Calculated properties

BiSeBr (R3m) by rev-vdW-DF2 → density 6.340 g/cm³, mean distance to the nearest neighbour 2.933 Å, lattice constant a 4.140 Å, lattice constant c 19.47 Å, mean distance from the Bi site to its 6 nearest neighbours 2.970 Å; vs expt.: BiSeBr (Pnma): density 6.94 g/cm³ (298 K, X-ray)